{"compound": "AuAl", "space_group": "P21/m, #11", "system": "C at a vacancy of Au near Au on Al's site, replacing one 2e Al atom whose nearest neighbor is Au at 2.59 Å, cell with β = 92°", "method": "PBEsol", "remark": "not checked against measurements; may depend on the cell's size", "formation energy relative to that of interstitial C next to a vacancy of Al, vacancy on the 2e Al site whose nearest neighbor is Au at 2.59 Å [eV]": -0.74}